Simulation summary

- free-standing ZrO2 slab (parent phase: tetragonal P42/nmc, orientation: (101), cation layers: 5), Miller indices referred to a 3.6 × 3.6 × 5.2 Å cell, 1 NH3 adsorbed per 45 Å² surface cell on each side: r2SCAN+rVV10 (remark: not checked against measurements) surface energy (mean of both faces, relative to the crystal and free NH3 at 0 K) 1.00 J/m2, energy relative to the bulk monoclinic (P21/c) phase and free NH3 at 0 K 344.6 meV per cation, energy of the crystal that it was cut from relative to the bulk monoclinic (P21/c) phase 60.9 meV per cation, energy change from the bare film (per NH3 taken up, negative if favorable) -1.309 eV